a-InGaZnO4 (cooling rate 270 K/ps), Ga atom (bonded to 5 O; 3.64 Å from the defect) at interstitial H (charge +1; as a hydroxyl; nearest metals Ga at 2.3 Å, Ga at 2.5 Å, In at 3.2 Å, Ga at 3.4 Å and In at 3.5 Å) by r2SCAN (remark: not checked against measurements; a learned potential made the glass; includes a lasting rearrangement of the glass; without the cell's charged background, about 0.2 eV higher per unit of positive charge; with the core hole its sign may differ) => initial-state Ga 1s core-level binding energy shift relative to the Ga average in the defect-free film 0.48 eV, change in the atom's initial-state Ga 1s binding energy on introducing the defect -0.10 eV